DFT results

HSE06 on r2SCAN geometries predicts that an O atom (of a hydroxyl; neighbours Ga at 1.96 Å (which has 5 O), In at 2.18 Å (6 O), Zn at 2.33 Å (5 O); H at 0.974 Å; 0.97 Å from the defect) at interstitial H (charge -1; as a hydroxyl; nearest metals Zn at 2.4 Å, Zn at 2.4 Å, Zn at 2.4 Å, Ga at 2.6 Å and In at 2.7 Å) in a-In–Ga–Zn–O with cation ratio In:Ga:Zn = 5:1:6 (remark: such values missed their lab check; a learned potential made the glass; it may ionize in a larger cell; metals trap two of the electrons, and in HSE06 such forms are almost never as stable as charge +1; includes a lasting rearrangement of the glass) has an oxygen-17 quadrupolar coupling C_Q of -6.30 MHz and a quadrupolar asymmetry of 0.64.
HSE06 on r2SCAN geometries gives an O atom (bonded to 2 In and 1 Zn; 3.32 Å from the defect) at an O vacancy with one H 2.5 Å away (charge -1; as H on metal; the missing O was bonded to 4 In; the metals nearest to the vacant site are In at 1.9 Å, In at 2.0 Å, In at 2.5 Å, In at 2.7 Å and Ga at 3.6 Å) in low-density amorphous structure of InGaZnO4 at 5.53 grams per cubic centimetre (remark: such values missed their lab check; a learned potential made the glass; metals trap two of the electrons, and in HSE06 such forms are almost never as stable as charge +1; includes a lasting rearrangement of the glass) an oxygen-17 quadrupolar coupling C_Q of 4.88 MHz.
r2SCAN meta-GGA gives an O atom (bonded to 3 In and 1 Zn; 3.87 Å from the defect) at an O vacancy (charge +2; the missing O was bonded to 4 In; nearest metals In at 1.8 Å, In at 2.4 Å, In at 2.9 Å, In at 3.0 Å and Zn at 3.2 Å) in amorphous indium-zinc oxide (5:1 In:Zn) (remark: such values missed their lab check; a learned potential made the glass) an oxygen-17 quadrupolar coupling C_Q of 2.00 MHz and a quadrupolar asymmetry of 0.53.
r2SCAN meta-GGA gives an O atom (bonded to 3 In; to 3 In and 1 Zn without the defect; 2.42 Å from the defect) at an O vacancy (charge +2; the missing O was bonded to 3 In and 1 Zn; nearest metals In at 2.2 Å, In at 2.4 Å, In at 2.4 Å, Zn at 2.9 Å and Ga at 3.5 Å) in a-In–Ga–Zn–O with cation ratio In:Ga:Zn = 2:1:1 (remark: such values missed their lab check; a learned potential made the glass; includes a lasting rearrangement of the glass) an oxygen-17 quadrupolar coupling C_Q of 5.96 MHz and a quadrupolar asymmetry of 0.32.
r2SCAN meta-GGA gives an O atom (bonded to 1 In and 2 Ga; 3.34 Å from the defect) at an O vacancy holding one H (charge +1; as H on metal; the missing O was bonded to 1 In and 3 Ga; nearest metals Ga at 1.9 Å, Ga at 1.9 Å, Ga at 2.4 Å, In at 2.7 Å and Ga at 3.2 Å) in amorphous indium-gallium oxide (1:2 In:Ga) (remark: such values missed their lab check; a learned potential made the glass) an oxygen-17 quadrupolar coupling C_Q of 5.00 MHz and a quadrupolar asymmetry of 0.56.
r2SCAN with semicore states gives an O atom (bonded to 2 Ga and 1 Zn at 1.84 to 1.94 Å) in amorphous gallium-zinc oxide (1:1 Ga:Zn) (defect-free, melt-quenched sample 8) (remark: such values missed their lab check; a learned potential made the glass) an oxygen-17 quadrupolar coupling C_Q of 5.48 MHz.
LAK on r2SCAN geometries gives an O atom (bonded to 1 In and 1 Ga; to 1 In and 2 Ga without the defect; 2.45 Å from the defect) at an O vacancy with two H 4.2 and 7.2 Å away (charge +2; as one H on metal and a hydroxyl; the missing O was bonded to 3 Ga; the metals nearest to the vacant site are Ga at 1.9 Å, Ga at 2.2 Å, Ga at 2.3 Å, Ga at 3.0 Å and Ga at 3.0 Å) in amorphous indium-gallium oxide (1:5 In:Ga) (remark: such values missed their lab check; a learned potential made the glass) an oxygen-17 quadrupolar coupling C_Q of 5.15 MHz.
HSE06 on r2SCAN geometries gives an O atom (bonded to 3 In and 1 Zn; 2.76 Å from the defect) at interstitial H (charge -1; as H on metal; nearest metals Zn at 1.8 Å, In at 1.9 Å, Zn at 2.3 Å, Zn at 2.9 Å and In at 3.5 Å) in amorphous In-Zn oxide (In:Zn = 2:1) (remark: such values missed their lab check; a learned potential made the glass; usually not the lowest form at this charge) an oxygen-17 quadrupolar coupling C_Q of -2.50 MHz.
r2SCAN meta-GGA gives an O atom (bonded to 3 In; 3.45 Å from the defect) at an O vacancy holding one H (charge -1; as H on metal; the missing O was bonded to 4 In; nearest metals In at 1.6 Å, In at 2.0 Å, In at 2.3 Å, In at 2.7 Å and In at 3.8 Å) in a-In–Ga–Zn–O with cation ratio In:Ga:Zn = 4:1:1 (remark: such values missed their lab check; a learned potential made the glass; it may ionize in a larger cell; metals trap two of the electrons, and in HSE06 such forms are almost never as stable as charge +1) an oxygen-17 quadrupolar coupling C_Q of 4.85 MHz and a quadrupolar asymmetry of 0.64.
LAK on r2SCAN geometries gives an O atom (bonded to 2 In, 1 Ga and 1 Zn at 1.93 to 2.21 Å) in a-In–Ga–Zn–O with cation ratio In:Ga:Zn = 2:3:1 (defect-free, melt-quenched sample 5) (remark: such values missed their lab check; a learned potential made the glass) an oxygen-17 quadrupolar coupling C_Q of -2.04 MHz.
HSE06 on r2SCAN geometries gives an O atom (bonded to 2 In and 1 Ga; 3.21 Å from the defect) at an O vacancy (charge 0; the missing O was bonded to 2 In and 1 Ga; nearest metals Zn at 1.5 Å, Ga at 1.8 Å, In at 2.2 Å, In at 2.4 Å and In at 3.7 Å) in a-In–Ga–Zn–O with cation ratio In:Ga:Zn = 1:2:1 (remark: such values missed their lab check; a learned potential made the glass) an oxygen-17 quadrupolar coupling C_Q of 6.37 MHz.
LAK on r2SCAN geometries predicts that an O atom (bonded to 1 In and 3 Ga; to 1 In and 2 Ga without the defect; 3.77 Å from the defect) at an O vacancy (charge +2; the missing O was bonded to 2 In and 2 Ga; nearest metals In at 1.8 Å, Ga at 2.1 Å, In at 2.2 Å, Ga at 2.6 Å and Ga at 3.4 Å) in amorphous indium-gallium oxide (2:1 In:Ga) (remark: such values missed their lab check; a learned potential made the glass; includes a lasting rearrangement of the glass) has an oxygen-17 quadrupolar coupling C_Q of 2.77 MHz.
HSE06 on r2SCAN geometries predicts that an O atom (bonded to 2 In and 2 Zn; 3.09 Å from the defect) at an O vacancy holding one H (charge -1; as H on metal; the missing O was bonded to 1 In, 1 Ga and 1 Zn; nearest metals Zn at 1.5 Å, In at 2.1 Å, Ga at 2.5 Å, Zn at 3.3 Å and Zn at 3.4 Å) in a-In–Ga–Zn–O with cation ratio In:Ga:Zn = 5:1:3 (remark: such values missed their lab check; a learned potential made the glass; it may ionize in a larger cell; metals trap two of the electrons, and in HSE06 such forms are almost never as stable as charge +1) has an oxygen-17 quadrupolar coupling C_Q of -0.87 MHz.
LAK on r2SCAN geometries predicts that an O atom (bonded to 3 Ga at 1.87 to 1.96 Å) in amorphous Ga-Zn oxide (Ga:Zn = 2:1) (defect-free, quenched sample 4) (remark: such values missed their lab check; a learned potential made the glass) has an oxygen-17 quadrupolar coupling C_Q of 4.97 MHz.
HSE06 on r2SCAN geometries predicts that an O atom (bonded to 3 Ga; 3.01 Å from the defect) (the lower in coupling of 2 such) at an O vacancy holding one H (charge -1; as H on metal; the missing O was bonded to 3 Ga; nearest metals Ga at 1.7 Å, Ga at 1.7 Å, Ga at 2.0 Å, Ga at 3.3 Å and Ga at 3.3 Å) in non-crystalline Ga2O3 (remark: such values missed their lab check; a learned potential made the glass; metals trap two of the electrons) has an oxygen-17 quadrupolar coupling C_Q of 5.94 MHz.
LAK on r2SCAN geometries gives an O atom (bonded to 4 In; 3.57 Å from the defect) at an O vacancy (charge 0; the missing O was bonded to 3 In and 1 Ga; nearest metals Ga at 1.5 Å, In at 2.2 Å, In at 2.2 Å, In at 2.8 Å and In at 3.6 Å) in a-In–Ga–Zn–O with cation ratio In:Ga:Zn = 10:1:1 (remark: such values missed their lab check; a learned potential made the glass; the structure isn't a minimum in HSE06; includes a lasting rearrangement of the glass; the sign means little, as η is near 1) an oxygen-17 quadrupolar coupling C_Q of 0.47 MHz.